Simulation summary

In-Ga-Zn oxide (amorphous, 5:1:3 metal atomic ratio), Zn atom (neighbours O at 1.93, 1.94 and 1.96 Å; H at 1.70 Å; nearest metal In at 2.96 Å; 1.7 Å from the defect) at interstitial H (charge -1; as H on metal; nearest metals Zn at 1.7 Å, In at 1.9 Å, Zn at 2.5 Å, Ga at 2.9 Å and In at 3.2 Å)
functional: LAK on r2SCAN geometries
remark: such values missed their lab check; a learned potential made the glass; usually not the lowest form at this charge
⁶⁷Zn quadrupole coupling C_Q (eQV_zz/h): 19.2 MHz
asymmetry parameter of the nuclear quadrupole interaction: 0.33

clean β-Si3N4(0001) slab, Cl atom (in Cl2HSi; bonded to Si) of reacted SiHCl3 (split into Cl2HSi (on N and Si) and Cl (on Si)), surface coverage 0.67 nm⁻²
functional: r2SCAN ΔSCF on r2SCAN+rVV10 geometries
remark: not checked against measurements; the surface is metastable, as it has a lower form; other products may be lower
Cl 2p3/2 binding energy shift relative to Cl bonded to Si in gas-phase SiHCl3: -0.55 eV
ΔBE_initial(Cl 2p3/2) vs. Cl bonded to Si in SiHCl3(g): 0.69 eV
final-state relaxation contribution to the Cl 2p3/2 chemical shift from chlorine bonded to silicon in the free SiHCl3 molecule: -1.24 eV